DFT results

r2SCAN+rVV10 run on ScNbC2 (R-3m) finished: E_form = -0.78 eV atom⁻¹
the study of a defect (r2SCAN+rVV10, against HSE06's band edges) run on Al4Sb3As (P-43m), Fe on Al's site finished: defect formation energy at mid-gap under the most favorable growth conditions = 1.53 eV